Calculated properties

[vdW-DF-cx] Ta₃Mo₅ intermetallic [Cmmm, orthorhombic]: density of states within about 0.4 eV of the Fermi energy = 0.571 states/eV per atom
[HSE06] D019 MoCo₃, Sb_Co center, 1 in 18: density of states within about 0.4 eV of the Fermi energy = 0.401 states/eV per atom, spin polarization near the Fermi level = 12.59 %, M_tot per cell = 35.87 Bohr magnetons, max. atomic spin moment ms = 2.254 Bohr magnetons
[HISS+SOC] WAl3 [C2/m]: density of states within about 0.4 eV of the Fermi energy = 0.119 states/eV per atom
[HSE06] tin germanide (SnGe₁₁) [C222, orthorhombic], Pb_Sn center, 1 in 4: density of states within about 0.4 eV of the Fermi energy = 0.015 states/eV per atom